Computed values

CaCdSn (P63/mmc) by HSE -> density of states within about 0.2 eV of the Fermi level 0.160 states/eV per atom
CaYCu2Sn2 (P-3m1) by GGA-PBEsol -> density of states within about 0.2 eV of the Fermi level 0.436 states/eV per atom, shear modulus (Hill average) 39.44 GPa, Young's modulus (Hill average) 97.44 GPa, elastic constant C11 147.4 GPa, elastic constant C12 35.36 GPa, elastic constant C13 38.57 GPa
Ta7Ni (I4/mmm) by rSCAN -> density of states within about 0.2 eV of the Fermi level 0.712 states/eV per atom
HfV3Mg2C2 (P3m1) by MS1 (remark: doubtful: the average over energy may be far from the value at the Fermi level itself, and can even change the other way) -> density of states within about 0.2 eV of the Fermi level 0.691 states/eV per atom
Ta2Cr3C2N3 (P3m1) by rSCAN -> density of states within about 0.2 eV of the Fermi level 0.241 states/eV per atom
Ni2CuSn4 (R-3m), on the lattice of Ni2AuSn4 by r²SCAN -> density of states within about 0.2 eV of the Fermi level 0.371 states/eV per atom
La5InSe4 (I4/m), +2% uniaxial deformation along [110] by TM -> density of states within about 0.2 eV of the Fermi level 0.478 states/eV per atom
BaTl4Sb2 (C2/m) by AM05 -> density of states within about 0.2 eV of the Fermi level 0.404 states/eV per atom
Sc4Ru2NiGa (R-3m) by GGA-PBEsol -> density of states within about 0.2 eV of the Fermi level 0.505 states/eV per atom
YTeSe2O (P4/nmm) by SCAN -> density of states within about 0.2 eV of the Fermi level 0.141 states/eV per atom
CdRhCo2C (P4/mmm) by GGA-PBEsol -> density of states within about 0.2 eV of the Fermi level 0.787 states/eV per atom, spin polarisation near the Fermi level -64.07 %, largest spin moment on one atom 0.534 μB, magnetocrystalline anisotropy (positive for an easy axis) -0.035 meV/atom, magnetocrystalline anisotropy per volume (positive for an easy axis) -0.484 MJ/m³, orbital moment of the most magnetic element 0.002 μB
Pb2CdTe3 (I4/mmm), lattice fixed to that of Hg2CdTe3 by MS-PBEl -> density of states within about 0.2 eV of the Fermi level 0.190 states/eV per atom
Zr5Ni2Pd (P-4m2) by GGA-PBEsol -> density of states within about 0.2 eV of the Fermi level 0.899 states/eV per atom
Nb2V3Fe (R-3m), (0001) in-plane biaxial strain of -1.6% by GGA-PBEsol -> density of states within about 0.2 eV of the Fermi level 0.970 states/eV per atom, energy relative to the unstrained cell 6.671 meV/atom, mean in-plane stress, positive in tension -4.646 GPa
TiMoCo4Ag2 (P-4m2) by TM -> density of states within about 0.2 eV of the Fermi level 0.579 states/eV per atom
CuGePS (R3m), strained +1.5% in shear between [0001] and [1-100] by GGA-PBEsol -> density of states within about 0.2 eV of the Fermi level 0.085 states/eV per atom, energy relative to the unstrained cell 0.511 meV/atom, shear stress 0.591 GPa